Simulation summary

tetragonal ScVO4 (100) on trigonal TiS2 (0001)
functional: r2SCAN+rVV10
separation work: 0.316 J m⁻²
shortest nearest-neighbor distance across the interface: 2.95 angstrom
dipole-induced potential shift at the interface: 0.0308 eV

hexagonal MoP (10-10) on monoclinic HfO2 (11-1)
functional: r2SCAN+rVV10
remark: this method failed a lab check: work of separation
separation work: 1.21 J m⁻²